BeNa2S2 (space group C2/c), substitutional N on the S site (N_{S}), on 1 of 12 sublattice sites
functional: HSEsol
computed widest band gap in the vicinity of the Fermi level: 2.186 eV
computed E_gap (HOMO-LUMO): 2.186 eV
net spin magnetization integrated over the cell: 1 μB
largest local magnetic moment (spin contribution): 0.532 μB

Zn3RhCa2 (space group P63/mmc)
functional: r2SCAN meta-GGA
cell length a: 5.371 Å
length of lattice vector c: 8.961 Å
density: 5.625 g/cc
average distance from each atom to its closest neighbor: 2.795 Å
minimum nearest-neighbour distance: 2.600 Å

Co2Al3 (space group R-3m)
functional: HSE12
magnetic moment per atom: 0.70 Bohr magnetons per atom

Ba2SbSnP (space group P21/m)
functional: GGA-PBEsol
atomic volume: 36.5 A^3/atom